First-principles data

NbCrPt5 (I4/mmm) by DFT (r2SCAN) (remark: the magnetic order is undecided) => magnetic moment per atom 0.24 μB per atom
Mn3Ir9B4 (R3m) by DFT (r2SCAN) (remark: the magnetic order is undecided) => magnetic moment per atom 0.27 μB per atom
Cu9Ta10F60 (I4/m) by r2SCAN+U (remark: the magnetic order is undecided) => magnetic moment per atom 0.01 μB per atom
FeRu2Pd (P-6m2) by DFT (r2SCAN) => magnetic moment per atom 0.00 μB per atom